| formula | system | method | remark | lowest defect formation energy over all sites, charge state +1 [eV] | formation energy at the energetically preferred site for net charge -1, taking only the hydride form for the -1 state [eV] |
|---|---|---|---|---|---|
| H_i in a-Ga-Zn-O (Ga:Zn = 1:1) | simulation cell of 162 atoms, sample ID 3, Fermi level at the conduction band bottom, energies vs. ½H2 | r2SCAN meta-GGA | a learned potential made the glass; not checked against measurements | -0.75 | -0.15 |